Task: estimate the r2SCAN+rVV10 result for CsRbReS₄ [P2₁/m].
Answer: local magnetic moment on Re 0.45 μB

Task: estimate the r2SCAN result for La2Mg4CoPd [Amm2].
Answer: elastic stiffness constant C44 26.0 GPa, elastic stiffness constant C55 29.0 GPa and elastic stiffness constant C66 49.1 GPa